Calculated properties

| Formula | Space group | Case | Method | Remark | Result | experiment |
|---|---|---|---|---|---|---|
| TiTaN2 | P4/mmm, #123 | - | r2SCAN | - | average volume per atom 10.1 Å³ per atom | - |
| InGaAsSb | Pm, #6 | -4.5% biaxial strain in the (010) plane | PBEsol | - | cell parameter a 7.137 angstrom; length of lattice vector b 4.481 angstrom; cell parameter along the c axis 10.10 angstrom; D_calc 5.882 g/cc; mean nearest-neighbour (NN) spacing 2.508 angstrom; smallest first-neighbour distance of arsenic 2.398 angstrom | - |
| Hf3ZrO8 | P1 | +1.5% biaxial strain in the (001) plane, other dimensions held | PBEsol | doubtful | strain energy 7.677 meV atom⁻¹ | - |
| Ga3AlAs4 | Amm2, #38 | - | GFN1-xTB (tight binding) | without LO-TO splitting | highest optical phonon frequency at Γ 317 cm^-1 | - |
| Cu2Mn2AsSb | P21/m, #11 | -3% uniaxial strain along [100] | SevenNet-0 (machine-learned potential) | - | strain energy 2.068 meV atom⁻¹; uniaxial tensile stress (negative in compression) -1.362 GPa | - |
| InAlPSb | R3m, #160 | +1% biaxial strain in the (0001) plane | LDA | - | frequency of the lowest Γ-point optical mode (negative values denote imaginary frequencies) 52.15 cm^-1 | - |
| GeSi4C4Sn | Imm2, #44 | +1.5% biaxial strain in the (001) plane | PET-OMat-S (machine-learned potential) | - | strain energy 4.126 meV atom⁻¹; mean biaxial stress (tension positive) 3.275 GPa | - |
| ZrO2 | P42/nmc | - | PBE | - | bulk modulus B0 166 GPa | ZrO2 (phase not stated): bulk modulus = 212 GPa |
| ZnSiO3 | C2/m, #12 | - | PBE+D3(BJ) | - | average distance from the Zn site to its 5 nearest neighbors 2.066 angstrom | - |
| Au4PbSnP4 | Amm2, #38 | at 2 GPa | PBE | - | cell parameter a 11.27 angstrom; length of lattice vector b 3.237 angstrom; cell parameter along the c axis 11.45 angstrom; D_calc 9.846 g/cc; mean nearest-neighbour (NN) spacing 2.396 angstrom; smallest first-neighbour distance of tin 2.856 angstrom | - |
| WReTe4 | P-6m2, #187 | at 1.5 GPa | rev-vdW-DF2 | - | average volume per atom 24.7 Å³ per atom | - |
| WSnS4 | P-6m2 | - | PBE+D3(BJ) | - | frequency of the lowest Γ-point optical mode (negative values denote imaginary frequencies) 31.97 cm^-1 | - |